NaScS2 (R-3m), -1.5% uniaxial strain along [11-20]; optPBE-vdW; energy relative to the unstrained cell 1.637 meV/atom; uniaxial stress, positive in tension -1.602 GPa
Ga4Al3P3Sb4 (No. 160), +1.6% equibiaxial strain in (0001); r2SCAN meta-GGA; energy relative to the unstrained cell 5.389 meV/atom; mean in-plane stress, positive in tension 2.145 GPa
Bi2Sb2STe5 (R3m), +1% uniaxial strain along [11-20]; PET-OMat-S+D3(BJ) (machine-learned potential); energy relative to the unstrained cell 0.378 meV/atom; uniaxial stress, positive in tension 0.379 GPa
MnTiCl6 (No. 148), shear strain of +1.12% between the [11-20] and [0001] directions; MACE-MPA-0 (machine-learned potential); energy relative to the unstrained cell 0.175 meV/atom; shear stress 0.208 GPa
NbW2AgAl5 (No. 5), +0.5% equibiaxial strain in (100); MACE-MPA-0 (machine-learned potential); energy relative to the unstrained cell 0.148 meV/atom; mean in-plane stress, positive in tension 0.479 GPa
Sc6SnGeS4 (C2/m), +2% uniaxial strain along [010], other dimensions held; SevenNet-0 (machine-learned potential); energy relative to the unstrained cell 2.495 meV/atom; uniaxial stress, positive in tension 1.984 GPa
In2Al4P3Sb3 (No. 156), -3% equibiaxial strain in (0001); GGA-PBEsol; energy relative to the unstrained cell 19.42 meV/atom; mean in-plane stress, positive in tension -3.976 GPa
RhSn (No. 62), +2.4% (100) biaxial strain, out-of-plane dimension fixed; r2SCAN meta-GGA (remark: doubtful); energy relative to the unstrained cell 15.70 meV/atom
Cu2CrSe4 (No. 121), -1% uniaxial deformation along [001]; r2SCAN+rVV10; energy relative to the unstrained cell 0.323 meV/atom; uniaxial stress, positive in tension -0.297 GPa
Ni7Mg (No. 225), +1% equibiaxial strain in (001); EAM (force field); energy relative to the unstrained cell 0.744 meV/atom; mean in-plane stress, positive in tension 0.898 GPa
4H-Ag (P63/mmc), -3% uniaxial strain along [0001], other dimensions held; SCC-DFTB (tight binding) (remark: doubtful: the k-mesh, or the interpolation on it, may be too coarse); energy relative to the unstrained cell 8.406 meV/atom; uniaxial stress, positive in tension -4.532 GPa
V5Ir (Cmmm), +3% biaxial strain in the (100) plane, other dimensions held; r2SCAN meta-GGA (remark: doubtful); energy relative to the unstrained cell 35.07 meV/atom